DFT results

formula; system; theory; remark; Gibbs energy of reaction at 25 °C [kJ/mol]
solution-phase reaction H₂O + SiH(OH)(SiH₃)₂ → SiH(OH)₂(SiH₃) + SiH₄ (solvent: water); pure water as a continuum only, non-dissociated solutes at 1 mol/L; LC-ωPBE-D3(BJ)/SMD//B3LYP-D4; checked against only a few measurements; -95.6